crystal, symmetry, case, method, result
Ta3NbTi2C6, Pm, -, SevenNet-l3i5 (machine-learned potential), energy of formation -0.75 eV per atom
GeSi2N4, Pm, -3% uniaxial strain along [001], PET-OMAD-S+D3(BJ) (machine-learned potential), volume 10.8 Å³ per atom
Nb3HfSi4, Pm, +1.2% uniaxial strain along [100], DFT (LDA), density of states within about 0.2 eV of the Fermi level 0.533 states/eV per atom
ZrLi2TeO6, R3, -1.6% biaxial strain in the (0001) plane, SevenNet-0 (machine-learned potential), "energy relative to the unstrained cell 3.639 meV/atom; mean in-plane stress, positive in tension -3.326 GPa"